First-principles data

At the rev-vdW-DF2 level, the reaction TiCl4(g) + 4 SiH2I2(g) → TiSi2(s) + 2 SiI2(g) + 4 HCl(g) + 4 HI(g) (remark: this method missed its lab check, putting depositions too far uphill) shows an electronic reaction energy ΔE_r of 7.88 eV, a ΔG at 200 °C with each gas at 1 bar of 4.53 eV, a ΔG at 300 °C with each gas at 1 bar of 3.90 eV and a ΔG at 400 °C with each gas at 1 bar of 3.26 eV. According to transition-state theory on optB88-vdW//r2SCAN+rVV10 (no better than guessing on published processes), the initial uptake of tricarbonyl(trimethylenemethane)ruthenium after the inhibitor (dimethylamino)trimethylsilane (100 Pa; a layer with a one-molecule gap in each cell wherever it stays) on Ru(0001) (clean) vs. a-Al2O3 (7.2 OH nm⁻²) (partial pressure of the precursor: 10 Pa) (remark: r2SCAN+rVV10 missed its lab check on sticking probabilities; first steps on ideal surfaces, not a film's selectivity; one patch of a glass that a learned potential made; the slab has a lower form; this approach missed its lab check on selectivity; uptake on Ru(0001) may be too high) has a log10 of the relative uptake rate on Ru(0001) versus Al2O3 at 150 °C of 10.7. At the HISS level, Al2O3/GaN(0001) interface with a nearby nitrogen vacancy (GaN side of interface 2, the N-face (000-1) of GaN facing Al2O3, 0.9 Å in, 1 Al and 3 Ga neighbours) (remark: one site in one model; one charge is only metastable; the same calculation in HSE06 missed its lab check) shows a defect transition level (0/-1) above E_V of GaN of 4.37 eV. At the r2SCAN+rVV10 level, one Ar atom in Si2N2O in the amorphous state (at the bottleneck of one cell, ring of 5 Si, 4 N and 1 O atoms, centered 2.05 Å from the nearest atom of the unperturbed glass, shortest Ar–Si distance 2.43 Å) (remark: a learned potential made the glass) shows a hop length of 5.2 angstrom, a maximum net displacement of a glass atom in the jump over the barrier of 0.7 angstrom, an energy barrier for that single jump from its higher-energy side at coarser settings of 2.06 eV and a single-jump E_a from the more stable side (coarser settings) of 3.43 eV. According to ωB97M-V/SMD//B3LYP-D4 with no outer waters, [VCl(OH)2(H2O)3] dissolved in water (octahedral, spin multiplicity 3) has a V partial atomic charge (IAO) of 1.36 e, an IAO partial charge on coordinated Cl of -0.70 e, a mean q_IAO per OH ligand of -0.53 e, an average H2O ligand charge (IAO) of 0.14 e, an intrinsic atomic orbital (IAO) charge of the most positive hydrogen of 0.436 e and an unpaired spin population on the V atom of 2.00. At the PBEsol on r2SCAN geometries level, Ru vacancy in amorphous Ru37Ta37N26 (averaged over sites) (remark: not checked against measurements; a learned potential made the glass; only 2 sites gave a value; sites were chosen for an easy hop of the host's atom) shows a migration barrier for a neighbouring Ru atom jumping into the vacancy of 1.40 eV. At the r2SCAN+SOC level, α-MoSi2 (r2SCAN lattice parameters and atomic positions) shows an average Fermi velocity of 6.40 ×10⁵ m/s. At the harmonic transition-state theory on RPBE//rev-vdW-DF2 level, cyclo[CH(SiCl)CHCHCHCH]_ads → cyclo[CH(Si)CHCHCHCH]_ads + Cl_ads at the Co/Si-terminated CoSi(100) surface (remark: the saddle has no imaginary mode on a rigid slab; the saddle is mainly another motion than the bond's breaking) shows a log10(k_f/s⁻¹) at 200 °C of 8.4, a log10(k_f/s⁻¹) at 300 °C of 9.2, a log10(k_f/s⁻¹) at 400 °C of 9.8 and a lg(k_rev/s⁻¹) at 300 °C, site-normalised, unit coverages of 12.4. According to rev-vdW-DF2, the transfer of one hydrogen atom from HCOOH* to the surface, leaving HCOO*, on Mo(110) initially covered with 2.3 Cp rings/nm² (1.75 nm² surface supercell) has a d_TS(O-H), breaking bond of 1.24 angstrom, a magnitude of the TS imaginary frequency with the slab atoms held fixed of 1299 cm^-1, a transition-state net Bader charge of the adsorbate of -1.22 e and a ΔE_ZPE‡ for the forward reaction of -0.14 eV. At the HSE06 hybrid DFT level, an O vacancy with added H near the interface of amorphous HfO2 on amorphous InGa3Zn2O8 (2.5 Å into the amorphous InGa3Zn2O8 from interface 1) (remark: one site in one model; includes a wider rearrangement of the stack; a lower structure may be missing; the passivant doesn't stay bonded at the defect; not checked against measurements) shows a binding energy E_b referenced to an isolated H atom, positive for a bound state, for the Fermi level at the valence band maximum of amorphous InGa3Zn2O8 of 5.98 eV and a hydrogen binding energy (positive when bound, relative to the free atom) for a midgap Fermi level in amorphous InGa3Zn2O8 of 4.55 eV. According to transition-state theory on r2SCAN+rVV10, the reaction Hf-O + H2O → Hf-OH + H-O of one molecule with one Hf-O bond in Hf2Si2O5N2 in the amorphous state (single site chosen for a low-energy product: bond length 1.96 Å, Hf under attack with 6 O neighbors, departing O with 2 Hf neighbors and a bond angle of 147°) (remark: not checked against measurements; a learned potential made the glass; other bonds change too; may be several orders of magnitude too high; the search is unsure in glasses with a metal; the attacked bond doesn't fully break; no tunnelling or back reaction) has a log10 of the rate constant in s⁻¹ from the pre-reaction complex at 25 °C of -4.1 and a log10 of the reaction rate per bond in s⁻¹ at 25 °C, in equilibrium with the gas at 1 bar of -4.1. According to r2SCAN+rVV10//rev-vdW-DF2, NiO(EtCp) adsorbed on Ni(111) (remark: the same calculation in rev-vdW-DF2 missed its lab check) has a formation energy w.r.t. Ni(s) + CH4(g) + H2O(g) + H2(g) of 6.73 eV. According to r2SCAN+rVV10, an inhibitor layer of butylsilane (bound by SiH3(nBu) → SiC4H11* + ½ H2) on clean Cu(111) (grafting density 0.7 molecules/nm², 1.48 nm² simulation cell) has a θ_vdW of 0.25, a diameter of the largest opening between the molecules of 8.1 angstrom and an average elevation of the molecules' outermost atoms above the surface of 4.5 angstrom. According to r2SCAN with HSE06 band edges, B on Hf's site in HfO2 [Pca21] (remark: this method missed its lab check) has a lowest stable net charge of -1 e. According to DFT (PBEsol), anatase TiO2:Sc,W (2 Sc and 1 W at Ti sites, 16-formula-unit cell) (most stable of the configurations tested, unstressed, C2 space group, axes in the ideal anatase setting with a ≤ b) (remark: the same calculation in PBEsol on the r2SCAN+rVV10 structure missed its lab check; functionals give different space groups) has an ε_∞,aa of 6.42, an ε_∞ along b of 6.42 and an ε_∞ (E ∥ c) of 5.85. At the scalar-relativistic r2SCAN level, a two-atom system of uncharged Cs and Tl in free space (lowest state identified, spin-unrestricted SCF) shows a net number of unpaired electrons at 2.8 Å of 2 and a net number of unpaired electrons at 3 Å of 2.